First-principles data

Crystal; Case; Method; Remark; log10(k_des/s⁻¹) at 200 °C; log10(k_des/s⁻¹) at 300 °C; log10(k_des/s⁻¹) at 400 °C
atomic fluorine adsorbed on molybdenum (111); -; detailed balance with unit sticking on rev-vdW-DF2; this method missed its lab check on binding energies; -42.5; -32.6; -25.7
Al(EtCp) adsorbed on Al/Co-terminated CoAl(110); -; detailed balance with unit sticking on r2SCAN+rVV10//rev-vdW-DF2; "the same calculation in rev-vdW-DF2 missed its lab check on binding energies; the slab's lower magnetic state isn't used"; -20.7; -14.0; -9.3
adsorbed SiBr₃N(CH₃)₂ on Si-terminated tetragonal WSi₂(112); -; detailed balance with unit sticking on optB88-vdW//rev-vdW-DF2; the same calculation in rev-vdW-DF2 missed its lab check on binding energies; 7.7; 9.6; 11.0
adsorbed SiF₂ on Si-terminated tetragonal MoSi₂(112); -; detailed balance with unit sticking on rev-vdW-DF2; this method missed its lab check on binding energies; -1.0; 2.1; 4.2
CHCCHCO on the (111) surface of rhodium; -; detailed balance with unit sticking on r2SCAN+rVV10//rev-vdW-DF2; "the same calculation in rev-vdW-DF2 missed its lab check on binding energies; the slab's lower magnetic state isn't used"; -29.0; -20.5; -14.5
tmeda adsorbed on Si-terminated CoSi2(111); tmeda: tetramethylethylenediamine; detailed balance with unit sticking on r2SCAN+rVV10//rev-vdW-DF2; the same calculation in rev-vdW-DF2 missed its lab check on binding energies; 0.4; 3.6; 5.9
H₂O* on Si-terminated TiSi₂(021) (C49 phase, cell with a < c < b); -; detailed balance with unit sticking on rev-vdW-DF2; this method missed its lab check on binding energies; 11.6; 12.1; 12.5
Ru(EtCp)2 adsorbed on Ru(10-11); -; detailed balance with unit sticking on r2SCAN+rVV10//rev-vdW-DF2; the same calculation in rev-vdW-DF2 missed its lab check on binding energies; -4.7; -0.7; 2.0
CH₃C(CH₂)OH on the (211) surface of iridium; -; detailed balance with unit sticking on RPBE//rev-vdW-DF2; the same calculation in rev-vdW-DF2 missed its lab check on binding energies; 7.8; 9.5; 10.7
HF adsorbed on Ni/Si-terminated NiSi(111); -; detailed balance with unit sticking on optB88-vdW//rev-vdW-DF2; the same calculation in rev-vdW-DF2 missed its lab check on binding energies; 11.5; 11.8; 12.0
AlCl* on Al-terminated θ-CuAl₂(001); -; detailed balance with unit sticking on optB88-vdW//rev-vdW-DF2; the same calculation in rev-vdW-DF2 missed its lab check on binding energies; -0.8; 2.1; 4.1
MoOI adsorbed on Si-terminated Mo3Si(110); -; detailed balance with unit sticking on RPBE//rev-vdW-DF2; the same calculation in rev-vdW-DF2 missed its lab check on binding energies; -22.8; -15.6; -10.6